DFT results

GGA-PBEsol gives Pb replacing Ge (PbGe) in monoclinic Ca4GeN4 (#14) (on 1 of 4 sublattice sites) a substitutional energy of 3.35 eV.
GGA-PBE gives tetragonal NbNiSi (niobium nickel silicide) (#131) a C33 of 218.4 GPa, a C44 of 24.71 GPa, a Poisson's ratio ν_H in the Hill approximation of 0.387, a longitudinal wave velocity of the polycrystalline aggregate of 5.767 km/s, a S-wave velocity of the polycrystalline material of 2.480 km/s and a Debye temperature (elastic) of 333.4 K.